Within r2SCAN, monoclinic Fe2InO4(001) surface [P2/c, monoclinic] (top layer half a plane of In, then O, from the bulk band edges) is found to have an electron affinity of 4.73 eV.
half-Heusler BiPdY(100) surface (top layer YBi, then Pd, from the bulk band edges) was studied in HSE06, where its electron affinity equals 3.02 eV.
Within HSE06, tetragonal BeHgTe2(101) surface [I-42d, tetragonal] (top layer half a plane of Hg, then Te, from the bulk band edges) is found to have an electron affinity of 3.58 eV.
Within r2SCAN, the (1-20) surface of Gd4Hf3O12 [P-1] (ending in O over O, O and O, from the bulk band edges) is found to have an electron affinity of 1.56 eV.
orthorhombic OV(010) surface [Pmmn, orthorhombic] (top layer OV, then OV, from the bulk band edges) was studied in r²SCAN+U, where its electron affinity equals -0.11 eV.
Within HSE06, monoclinic CaSnSr2Te4(001) surface [P2/m, monoclinic] (top layer half a plane of SrSn, then 2 Te, from the bulk band edges) is found to have an electron affinity of 1.26 eV.
The (001) surface of K2Co(HPO3)2·2H2O [C2/m] (ending in H over O, from the bulk band edges) was studied in r²SCAN+U, where its electron affinity equals 1.68 eV.
Within HSE06, the (100) surface of Ca3Sn2O7 [Cmc21] (ending in O over Ca, from the bulk band edges) is found to have an electron affinity of 1.42 eV.